CaNbSn (I4/mmm)
functional: PBEsol+DMFT
long-time d-shell moment in the paramagnet (maximum over sites): 0.136 μB
max. d-shell μ$_{inst}$: 1.773 μB
effective mass enhancement: 1.108

FeIrGa (P$\bar{6}$2m, no. 189), neutral Ir antisite on the Ga site, supercell of 27 atoms
functional: PBEsol+DMFT
long-time d-shell moment in the paramagnet (maximum over sites): 2.592 μB
max. d-shell μ$_{inst}$: 2.803 μB

cubic double perovskite Ba$_{2}$YMoO$_{6}$, Sc-on-Y substitution, 1 of 4 replaced
functional: PBEsol+DMFT
long-time d-shell moment in the paramagnet (maximum over sites): 0.935 μB
max. d-shell μ$_{inst}$: 1.737 μB

Fe$_{3}$Ga$_{2}$ (R$\bar{3}$m, no. 166), (11$\bar{2}$0) surface plane, film 6.1 angstroms in thickness
functional: PBEsol+DMFT
long-time d-shell moment in the paramagnet (maximum over sites): 2.101 μB
max. d-shell μ$_{inst}$: 2.501 μB

RhSbSe4 (C2/m), sheet, 2 layers
functional: PBEsol+DMFT
long-time d-shell moment in the paramagnet (maximum over sites): 0.011 μB
max. d-shell μ$_{inst}$: 1.200 μB

B27-TiB, F-on-B substitution, 1 of 16 replaced
functional: PBEsol+DMFT
long-time d-shell moment in the paramagnet (maximum over sites): 0.136 μB
max. d-shell μ$_{inst}$: 1.586 μB

MnN (I4/m, no. 87), (100) surface plane, film 11.1 angstroms in thickness
functional: PBEsol+DMFT
long-time d-shell moment in the paramagnet (maximum over sites): 2.756 μB
max. d-shell μ$_{inst}$: 3.167 μB

Cd4MnSe4Te (I-4), As substituting for Te, 1 in 4
functional: PBEsol+DMFT
long-time d-shell moment in the paramagnet (maximum over sites): 4.780 μB
max. d-shell μ$_{inst}$: 4.804 μB

Cr2Pt6B (Fm-3m), (111) surface, 4.6 Å film
functional: PBEsol+DMFT
long-time d-shell moment in the paramagnet (maximum over sites): 4.014 μB
max. d-shell μ$_{inst}$: 4.159 μB

CdNiC$_{2}$O$_{6}$ (R$\bar{3}$, no. 148), neutral C vacancy, supercell of 40 atoms
functional: PBEsol+DMFT
long-time d-shell moment in the paramagnet (maximum over sites): 1.854 μB
max. d-shell μ$_{inst}$: 1.891 μB

Fe3PtNi3 (I4mm), Mn substituting for Ni (next to 8 Fe and 4 Ni), 1 in 15
functional: PBEsol+DMFT
long-time d-shell moment in the paramagnet (maximum over sites): 2.229 μB
max. d-shell μ$_{inst}$: 2.765 μB

MnFe$_{5}$Ni$_{6}$ (P4/mmm, no. 123), Pt-on-Ni substitution (site 2 of 3), with 16.7% platinum
functional: PBEsol+DMFT
long-time d-shell moment in the paramagnet (maximum over sites): 2.874 μB
max. d-shell μ$_{inst}$: 3.215 μB

Hf$_{4}$Ir$_{4}$Co$_{4}$ZnIn$_{3}$ (P$\bar{4}$3m, no. 215)
functional: PBEsol+DMFT
long-time d-shell moment in the paramagnet (maximum over sites): 0.615 μB
max. d-shell μ$_{inst}$: 1.490 μB
effective mass enhancement: 1.994

MnIrCoGe (F-43m)
functional: PBEsol+DMFT
long-time d-shell moment in the paramagnet (maximum over sites): 3.594 μB
max. d-shell μ$_{inst}$: 3.747 μB

NbAl$_{2}$Co (Fmmm, no. 69)
functional: PBEsol+DMFT
long-time d-shell moment in the paramagnet (maximum over sites): 0.571 μB
max. d-shell μ$_{inst}$: 1.767 μB
effective mass enhancement: 1.533

La2Nb2O5S2 (I4/mmm)
functional: PBEsol+DMFT
long-time d-shell moment in the paramagnet (maximum over sites): 0.298 μB
max. d-shell μ$_{inst}$: 1.501 μB

Sc2FePt (P4/mmm), (110) surface, 4.5 Å film
functional: PBEsol+DMFT
long-time d-shell moment in the paramagnet (maximum over sites): 0.505 μB
max. d-shell μ$_{inst}$: 1.829 μB
effective mass enhancement: 1.286

V$_{2}$ZnN (R$\bar{3}$m, no. 166)
functional: PBEsol+DMFT
long-time d-shell moment in the paramagnet (maximum over sites): 0.219 μB
max. d-shell μ$_{inst}$: 1.867 μB
effective mass enhancement: 1.344

Y$_{2}$PdGe (Amm2, no. 38)
functional: PBEsol+DMFT
long-time d-shell moment in the paramagnet (maximum over sites): 0.000 μB
max. d-shell μ$_{inst}$: 0.764 μB
effective mass enhancement: 1.003

LaCo2Ga5 (Immm)
functional: PBEsol+DMFT
long-time d-shell moment in the paramagnet (maximum over sites): 0.147 μB
max. d-shell μ$_{inst}$: 1.371 μB
effective mass enhancement: 1.248

HfNiGe (P6$_{3}$mc, no. 186), (10$\bar{1}$0) surface plane, film 3.5 angstroms in thickness
functional: PBEsol+DMFT
long-time d-shell moment in the paramagnet (maximum over sites): 0.164 μB
max. d-shell μ$_{inst}$: 1.016 μB
effective mass enhancement: 1.233

HfZrMnFe (F-43m), neutral Zr vacancy, 32-atom cell
functional: PBEsol+DMFT
long-time d-shell moment in the paramagnet (maximum over sites): 1.191 μB
max. d-shell μ$_{inst}$: 2.163 μB

NiVO4 (C2/c), neutral O vacancy (3-fold site), 36-atom cell
functional: PBEsol+DMFT
long-time d-shell moment in the paramagnet (maximum over sites): 1.649 μB
max. d-shell μ$_{inst}$: 1.770 μB

CsFe$_{2}$SbP (Cmcm, no. 63)
functional: PBEsol+DMFT
long-time d-shell moment in the paramagnet (maximum over sites): 0.780 μB
max. d-shell μ$_{inst}$: 1.889 μB
effective mass enhancement: 1.972